When a defect pair of a silicon dopant on a germanium site and a vacancy on the germanium sublattice in argutite (GeO₂) (charge -3, spin 1/2, about C1 symmetry, nucleus: Ge with 6 O at 1.74 to 1.95 Å, 1.93 Å from the atom with the most spin) is calculated with PBEsol on HSE06 geometries (remark: the isotropic part lacks core polarization), the isotropic ⁷³Ge hyperfine constant is 10.1 MHz and the ⁷³Ge anisotropic hf coupling A_aniso (A∥ = A_iso + 2A_aniso) is 0.21 MHz.
When NH₃* on NH-precovered Mo(321), 14.4 NH nm⁻² (cell cross-section 1.11 nm^2) is calculated with rev-vdW-DF2 (remark: the search may have missed a lower arrangement of the layer), the net adsorbate charge (Bader partitioning of the electron density) is 0.05 e, the ΔΦ (after minus before adsorption) is -0.54 eV and the highest harmonic vibrational frequency of the adsorbate is 3435 cm⁻¹.